Simulation summary

| Crystal | Space group | System | Method | Remark | ΔE_sub [eV] |
|---|---|---|---|---|---|
| Hf5Si3 | P63/mcm | Sb substituting for Si, 1 in 12 | PET-MAD-S 1.6 (machine-learned potential) | - | 0.77 |
| Ga₄As₃Bi | C2, No. 5 | Al_Ga (next to 2 As and 2 Bi), 1/24 substitution | r2SCAN | - | -0.12 |
| Co2CuSi2 | P4/mbm | Rh substituting for Co, 1 in 12 | r2SCAN | - | -0.43 |
| chalcopyrite copper aluminum sulfide | - | Te_Al, 1/8 substitution | PBEsol | - | 4.40 |
| AuFr₄Br₃ | Cmmm, No. 65 | Zn_Au, 1/4 substitution | HSE06 | - | 1.71 |
| Fe₁₁Si₅ | Pm3̄m, No. 221 | Ir_Si (site 3 of 3), 1/10 substitution | SevenNet-l3i5 (machine-learned potential) | - | 2.32 |
| AgNiRu₂ | Cmmm, No. 65 | Ir_Ru, 1/18 substitution | PBEsol | - | -0.20 |
| Al₃Ga₅AsSb₇ | Pmm2, No. 25 | Sn_Al (site 2 of 3), 1/6 substitution | r2SCAN | doubtful | 1.02 |
| TiZr₄HfN₆ | Pm, No. 6 | O_N (next to 2 Ti and 4 Zr), 1/12 substitution | r2SCAN+D3(BJ) | - | -1.56 |
| 4H-carborundum | - | As_Si (site 2 of 2), 1/16 substitution | HSE06 | doubtful: it includes the strain energy of another functional's geometry | 3.87 |
| Sn₄AgPt₂ | R3̄m, No. 166 | Sb_Sn (4-fold site), 1/16 substitution | rev-vdW-DF2 | doubtful: it includes the strain energy of another functional's geometry | 0.31 |
| YLuO3 | Cm | S substituting for O (site 7 of 9), 1 in 18 | r2SCAN | - | 4.64 |